DFT results

At the DFT-r2SCAN level, Ni5Zn in C2/m shows a Bader partial charge averaged over Ni sites of -0.05 e and a Bader partial charge averaged over Zn sites of 0.27 e.